Computed values

At the r2SCAN meta-GGA level, tetragonal TaHg₂Ga (P4/mmm) shows a G of 42 GPa and a Young's modulus of 113 GPa. According to r2SCAN meta-GGA, monoclinic Sc₅Ti₄N₇ (C2/m) has a G of 140 GPa and a Young's modulus of 338 GPa. At the r2SCAN meta-GGA level, cubic Ca₄Sb₆O₁₉ (I23) shows a G of 49 GPa and a Young's modulus of 128 GPa. At the r2SCAN meta-GGA level, Mo36N19 (Cm) shows a G of 149 GPa and a Young's modulus of 386 GPa.